Simulation summary

monoclinic PdS2Se4Ta2 (space group C2/m) | r2SCAN+rVV10 | R(450 nm): 34 % | R(550 nm): 36 % | R(633 nm): 34 % | R(650 nm): 34 %
monoclinic SSb2W (space group C2/m) | r²SCAN | R(450 nm): 46 % | R(550 nm): 45 % | R(633 nm): 46 % | R(650 nm): 46 %
tetragonal AgCs2F4 (space group I4/mmm) | r²SCAN | R(450 nm): 5 % | R(550 nm): 4 % | R(633 nm): 4 % | R(650 nm): 4 %
orthorhombic AlAuPd4 (space group Cmmm) | r²SCAN | R(450 nm): 53 % | R(550 nm): 58 % | R(633 nm): 62 % | R(650 nm): 63 %
tetragonal Hf2Ni2Sc (space group P4/mbm) | r²SCAN | R(450 nm): 47 % | R(550 nm): 56 % | R(633 nm): 59 % | R(650 nm): 60 %
La2Pd4AgSb3 (space group P-4m2) | r²SCAN | R(450 nm): 41 % | R(550 nm): 45 % | R(633 nm): 44 % | R(650 nm): 44 %
monoclinic As3W2 (space group P21/m) | r²SCAN | R(450 nm): 45 % | R(550 nm): 45 % | R(633 nm): 46 % | R(650 nm): 46 %
monoclinic Si4W3Y2 (space group P21/c) | r²SCAN | R(450 nm): 46 % | R(550 nm): 47 % | R(633 nm): 50 % | R(650 nm): 50 %
La4GaBiN (space group Cmcm) | r2SCAN+rVV10 | R(450 nm): 40 % | R(550 nm): 41 % | R(633 nm): 42 % | R(650 nm): 43 %
HfIr2Si2 (space group I4/mmm) | r²SCAN | R(450 nm): 42 % | R(550 nm): 48 % | R(633 nm): 53 % | R(650 nm): 55 %
rhombohedral Ag2Pd15Y2 (space group R-3m) | r²SCAN | R(450 nm): 54 % | R(550 nm): 56 % | R(633 nm): 60 % | R(650 nm): 61 %
Y4NiS3 (space group P2/c) | r²SCAN | R(450 nm): 28 % | R(550 nm): 34 % | R(633 nm): 35 % | R(650 nm): 35 %